Simulation summary

formula & system & theory & remark & initial-state Zn 1s binding-energy shift (relative to its element's mean in the defect-free film) [eV] & initial-state Zn 1s binding-energy shift (relative to the same atom without the defect) [eV] \\
\hline
amorphous InGaZnO4 (cooled at 3 K/ps) & Zn atom (bonded to 4 O; 2.46 Å from the defect) at interstitial H (charge -1; as a hydroxyl; nearest metals Zn at 2.3 Å, Zn at 2.5 Å, In at 2.6 Å, In at 2.6 Å and Ga at 3.0 Å) & DFT-r2SCAN & not checked against measurements; a learned potential made the glass; it may ionize in a larger cell; metals trap two of the electrons, and in HSE06 such forms are almost never as stable as charge +1; without the cell's charged background, about 0.2 eV higher per unit of positive charge; with the core hole its sign may differ & -0.20 & -0.12 \\
amorphous mixed oxide of indium, gallium and zinc in the atomic proportions 2:3:1 & Zn atom (neighbours O at 1.93, 2.12 and 2.18 Å; H at 1.56 Å; nearest metal Ga at 3.01 Å; 1.56 Å from the defect) at interstitial H (charge -1; as H on metal; nearest metals Zn at 1.6 Å, Ga at 2.6 Å, Ga at 2.7 Å, Ga at 3.1 Å and Ga at 3.1 Å) & DFT-r2SCAN & not checked against measurements; a learned potential made the glass; usually not the lowest form at this charge; without the cell's charged background, about 0.2 eV higher per unit of positive charge; with the core hole its sign may differ & 0.44 & -0.15 \\
amorphous InZnO_x (In/Zn = 1/5) & Zn atom (bonded to 4 O; to 5 O without the defect; 2.65 Å from the defect) at interstitial H (charge -1; as a hydroxyl; nearest metals Zn at 2.4 Å, Zn at 2.5 Å, Zn at 2.5 Å, Zn at 2.6 Å and Zn at 2.7 Å) & DFT-r2SCAN & not checked against measurements; a learned potential made the glass; metals trap two of the electrons, and in HSE06 such forms are almost never as stable as charge +1; includes a lasting rearrangement of the glass; without the cell's charged background, about 0.2 eV higher per unit of positive charge; with the core hole its sign may differ & -0.55 & -0.03 \\
amorphous mixed oxide of indium, gallium and zinc in the atomic proportions 2:1:2 & Zn atom (bonded to 4 O; 3.55 Å from the defect) at an O vacancy (charge +2; the missing O was bonded to 2 In and 2 Zn; nearest metals Zn at 1.8 Å, In at 2.3 Å, Zn at 2.9 Å, In at 2.9 Å and Zn at 3.2 Å) & DFT-r2SCAN & not checked against measurements; a learned potential made the glass; without the cell's charged background, about 0.2 eV higher per unit of positive charge; with the core hole its sign may differ & -0.22 & -0.09 \\
amorphous GaZnO_x (Ga/Zn = 1/2) & Zn atom (bonded to 4 O; 3.46 Å from the defect) at an O vacancy holding one H (charge -1; as H on metal; the missing O was bonded to 2 Ga and 1 Zn; nearest metals Ga at 1.6 Å, Ga at 1.7 Å, Zn at 2.1 Å, Zn at 2.6 Å and Zn at 3.5 Å) & DFT-r2SCAN & not checked against measurements; a learned potential made the glass; metals trap two of the electrons, and in HSE06 such forms are almost never as stable as charge +1; without the cell's charged background, about 0.2 eV higher per unit of positive charge; with the core hole its sign may differ & 0.27 & 0.01 \\
amorphous mixed oxide of indium, gallium and zinc in the atomic proportions 2:1:1 & Zn atom (neighbours O at 1.84, 1.87 and 1.98 Å; nearest metal Zn at 2.87 Å; 2.41 Å from the defect) at an O vacancy (charge +2; the missing O was bonded to 2 In, 1 Ga and 1 Zn; nearest metals In at 2.1 Å, Zn at 2.4 Å, Ga at 2.4 Å, In at 2.7 Å and In at 3.5 Å) & DFT-r2SCAN & not checked against measurements; a learned potential made the glass; the structure isn't a minimum in HSE06; without the cell's charged background, about 0.2 eV higher per unit of positive charge; with the core hole its sign may differ & 0.75 & 1.21 \\
amorphous mixed oxide of indium, gallium and zinc in the atomic proportions 1:1:2 & Zn atom (neighbours O at 1.81, 1.89 and 2.21 Å; H at 1.75 Å; nearest metal Ga at 2.73 Å; 1.75 Å from the defect) at an O vacancy holding two H (charge +2; as one H on metal and a hydroxyl; the missing O was bonded to 1 In and 3 Zn; nearest metals Zn at 2.0 Å, Zn at 2.0 Å, In at 2.1 Å, Zn at 2.4 Å and Zn at 3.6 Å) & DFT-r2SCAN & not checked against measurements; a learned potential made the glass; without the cell's charged background, about 0.2 eV higher per unit of positive charge; with the core hole its sign may differ & 0.76 & 0.98 \\
amorphous mixed oxide of indium, gallium and zinc in the atomic proportions 5:1:3 & Zn atom (bonded to 4 O; 3.98 Å from the defect) at an O vacancy holding two H (charge +2; as one H on metal and a hydroxyl; the missing O was bonded to 3 In and 1 Zn; nearest metals In at 2.0 Å, In at 2.5 Å, In at 2.6 Å, Zn at 2.6 Å and In at 3.6 Å) & DFT-r2SCAN & not checked against measurements; a learned potential made the glass; without the cell's charged background, about 0.2 eV higher per unit of positive charge; with the core hole its sign may differ & 0.22 & 0.21 \\
amorphous mixed oxide of indium, gallium and zinc in the atomic proportions 4:2:3 & Zn atom (bonded to 4 O; 3.03 Å from the defect) at interstitial H (charge -1; as H on metal; nearest metals In at 2.0 Å, In at 2.0 Å, In at 2.3 Å, Zn at 3.0 Å and Zn at 3.0 Å) & DFT-r2SCAN & not checked against measurements; a learned potential made the glass; usually not the lowest form at this charge; includes a lasting rearrangement of the glass; without the cell's charged background, about 0.2 eV higher per unit of positive charge; with the core hole its sign may differ & -0.04 & -0.57 \\
amorphous mixed oxide of indium, gallium and zinc in the atomic proportions 1:3:6 & Zn atom (bonded to 4 O; 2.47 Å from the defect) at interstitial H (charge +1; as a hydroxyl; nearest metals Zn at 2.5 Å, Zn at 2.5 Å, In at 2.7 Å, Ga at 2.9 Å and Zn at 3.0 Å) & DFT-r2SCAN & not checked against measurements; a learned potential made the glass; the structure isn't a minimum in HSE06; without the cell's charged background, about 0.2 eV higher per unit of positive charge; with the core hole its sign may differ & 0.00 & 0.09 \\
amorphous InZnO_x (In/Zn = 5/1) & Zn atom (bonded to 3 O; to 4 O without the defect; 2.44 Å from the defect) at an O vacancy (charge +2; the missing O was bonded to 1 In and 2 Zn; nearest metals In at 2.4 Å, Zn at 2.4 Å, Zn at 2.7 Å, In at 3.6 Å and In at 3.7 Å) & DFT-r2SCAN & not checked against measurements; a learned potential made the glass; without the cell's charged background, about 0.2 eV higher per unit of positive charge; with the core hole its sign may differ & 0.91 & 1.02 \\
amorphous InZnO_x (In/Zn = 1/1) & Zn atom (bonded to 3 O; to 4 O without the defect; 2.22 Å from the defect) at an O vacancy (charge 0; the missing O was bonded to 2 In and 3 Zn; nearest metals Zn at 1.7 Å, In at 2.0 Å, Zn at 2.2 Å, Zn at 2.6 Å and In at 2.6 Å) & DFT-r2SCAN & not checked against measurements; a learned potential made the glass; with the core hole its sign may differ & 1.09 & 0.88 \\